{"compound": "SrIrZn3", "space_group": "C2/m, No. 12", "method": "r2SCAN", "plasma frequency ωp [eV]": 3.63, "√⟨v_F²⟩ [×10⁵ m/s]": 4.44, "figure of merit ρ0λ [×10⁻¹⁶ Ω m²]": 18.6, "minimum unscreened plasma frequency [eV]": 2.08, "maximum plasma energy ħω_p [eV]": 4.52, "resistivity × MFP along the best axis [×10⁻¹⁶ Ω m²]": 13.1}
{"compound": "Hf4BCS2", "space_group": "P2/m", "method": "r2SCAN", "volume per atom [Å³ per atom]": 15.4}
{"compound": "Cs2CuU3O12", "space_group": "R-3m", "method": "HSE06", "computed band-gap energy [eV]": 0.00}
{"compound": "RuPO4", "space_group": "Cmcm, No. 63", "method": "r2SCAN", "mean atomic spin moment of ruthenium including its induced spin density [μB]": 1}
{"compound": "Mg17PdAl11", "space_group": "Cm, No. 8", "method": "r2SCAN", "volume per atom [Å³ per atom]": 19.4}
{"compound": "CaLa2SbN", "space_group": "P4/mmm, No. 123", "system": "121Sb Mössbauer effect", "method": "r2SCAN+rVV10", "isomer shift (IS) at the Sb site relative to InSb [mm/s]": 1.64, "Sb quadrupole coupling constant [mm/s]": 2.83, "main component Vzz of the EFG tensor at Sb [×10²¹ V/m²]": -6.45, "(Vxx − Vyy)/Vzz at the Sb site": 0.00}
{"compound": "C16H12Br2CuN8", "space_group": "P-1, No. 2", "method": "r2SCAN+rVV10", "electron effective mass for density of states calculations [mₑ]": 5.3, "CB effective density of states at 300 K [per cm³]": 3e+20, "gap to the next-higher conduction band in the same spin channel [eV]": 1.23, "energy of the opposite-spin conduction band minimum above the CBM [eV]": 1.26, "hole effective mass [mₑ]": 9.8, "m*_DOS,h [mₑ]": 7.2}
{"compound": "La4SiBiSe2", "space_group": "P2/m, No. 10", "method": "r2SCAN+rVV10", "volume per atom [Å³ per atom]": 30.9}
{"compound": "Li4TiO4", "space_group": "Cmcm", "method": "r2SCAN", "hole effective mass along c [mₑ]": 2.2, "hole effective mass along a [mₑ]": 6.0, "hole effective mass along the b axis [mₑ]": 11}
{"compound": "AgBe4SbO7", "space_group": "P63mc, No. 186", "method": "r2SCAN + spin-orbit coupling", "electronic band gap at the r2SCAN+SOC level [eV]": 2.93}
{"compound": "Sc3WB7", "space_group": "Cmcm, No. 63", "method": "r2SCAN", "DOS at EF with SOC [per eV per atom]": 0.11, "spin-orbit-corrected cohesive energy E_coh [eV/atom]": 6.50}
{"compound": "Sr2CaAl9", "space_group": "R-3m, No. 166", "method": "r2SCAN", "mean Bader atomic volume of strontium [Å3]": 19.3, "mean Bader atomic volume of calcium [Å3]": 15.3, "mean Bader atomic volume of aluminum [Å3]": 22.7}
{"compound": "ZnGeO3", "space_group": "C2/c, No. 15", "method": "r2SCAN", "valence-band hole effective mass at an angle of 3° to the reciprocal axis c* [mₑ]": 1.7, "hole effective mass along the b axis [mₑ]": 3.0, "hole mass 3° off the a-axis [mₑ]": 4.4}
{"compound": "RuIr2Cu", "space_group": "P4/mmm", "method": "r2SCAN", "ρλ product along the least favorable axis [×10⁻¹⁶ Ω m²]": 8.78}
{"compound": "Ni5B3", "space_group": "I4/mcm", "method": "r2SCAN", "3d-projected local density of states at the Fermi level per eV per nickel atom": 0.51, "2p-projected local density of states at the Fermi level per eV per boron atom": 0.26}
{"compound": "Fe2NiPd", "space_group": "P4/mmm, No. 123", "method": "HSE06", "computed band-gap energy [eV]": 0.00}
{"compound": "K2BaNpO5", "space_group": "Immm, No. 71", "method": "r2SCAN+U", "Np-site μ_spin magnitude (incl. SOC) [μB]": 0.96}
{"compound": "Cs3Cu2HgF9", "space_group": "C2, No. 5", "method": "r2SCAN+U", "Cu-site μ_spin magnitude (incl. SOC) [μB]": 0.78}
{"compound": "Sc6NbTe2", "space_group": "P-62m, No. 189", "method": "r2SCAN", "remark": "metallic, and in good metals electrons carry most of the heat", "bulk modulus divided by modulus of rigidity": 1.76, "longitudinal acoustic velocity [km s⁻¹]": 4.80, "S-wave velocity VS [km s⁻¹]": 2.73, "Debye sound velocity vD [km s⁻¹]": 3.04, "θ_Debye [K]": 316, "theoretical minimum κL [W/mK]": 0.70}
{"compound": "Yb4Bi3", "space_group": "I-43d, No. 220", "method": "r2SCAN+rVV10", "Yb 5d PDOS per atom integrated over occupied states": 1.6, "Yb 4f PDOS per atom integrated over occupied states": 13.7, "Yb 4f-band center vs. EF (occupied states) [eV]": -0.42, "Bi 6s PDOS per atom integrated over occupied states": 1.4, "Bi 6s-band center vs. EF (occupied states) [eV]": -10.76, "Bi 6p PDOS per atom integrated over occupied states": 3.7}
{"compound": "SbO2H5Cl6", "space_group": "C2/c, No. 15", "method": "r2SCAN+rVV10", "Bader partial charge averaged over Sb sites [e]": 2.36, "Bader partial charge averaged over O sites [e]": -1.20, "Bader partial charge averaged over H sites [e]": 0.64, "Bader partial charge averaged over Cl sites [e]": -0.53}
{"compound": "BaZnSn", "space_group": "P63/mmc, No. 194", "method": "r2SCAN", "5d-projected local density of states at the Fermi level per eV per barium atom": 0.27, "3d-projected local density of states at the Fermi level per eV per zinc atom": 0.003, "5s-projected local density of states at the Fermi level per eV per tin atom": 0.001, "5p-projected local density of states at the Fermi level per eV per tin atom": 0.12}
{"compound": "CuMgGe2O6", "space_group": "C2/c", "method": "r2SCAN", "remark": "elastically unstable", "C46 [GPa]": 37.5}
{"compound": "K2BaPu2O7", "space_group": "I4/mmm, No. 139", "method": "r2SCAN", "net magnetic moment μ [μB/atom]": 0.00}